First-principles data

| Crystal | Space group | Functional | Remark | Excess enthalpy over a mechanical mixture of P-43m Sn3Si5 and P-43m Si5C3 [meV per atom] |
|---|---|---|---|---|
| tetragonal ordered Sn0.5Si2.5C | P-42m, #111 | PET-OMat-S (machine-learned potential) | doubtful: the cell and its end members may not have kept one structure | 244.3 |